DFT results

According to r²SCAN, an additional Cl atom in a-TaC (in one cell, at the most stable site, with nearby atoms Ta 2.57, Ta 2.62, Ta 2.73, C 2.79, Ta 2.81, C 2.85, C 2.89, C 2.94, Ta 3.15 Å away, without zero-point energy) (remark: not checked against measurements; the glass itself settled at a site, which makes this unsure; a cell of the glass isn't fully settled; a most stable site has a host atom moved to another place, and a lower one may have been missed; a learned potential made the glass) has a solution energy at the most stable site (per atom, from Cl2 gas) of -1.60 eV.